Computed values

| crystal | case | theory | remark | ΔG at 25 °C from the lower to the upper of the two points defining the ωB97M-V barrier [kJ/mol] |
|---|---|---|---|---|
| the aqueous cleavage of the Si-Ge bond of SiH2(GeH3)-GeH3 (a cluster model of SiGe) by HF | 6 further explicit waters, etchant at 1 mol/L, associative path | B3LYP-D4/C-PCM | this method missed its lab check; rough, as its top isn't a saddle; ωB97M-V's barriers for Ge and SiGe are far above those from measured etch rates | 110.8 |
| cleavage of the Si–O bond in Si(OSiH3)2(CH3)-OSiH3, a molecular model of low-k organosilicate glass, by aqueous HF + H3O⁺ | 3 additional explicit water molecules, 1 M preassociated etchant, associative pathway | B3LYP-D4/C-PCM | this method missed its lab check | 93.0 |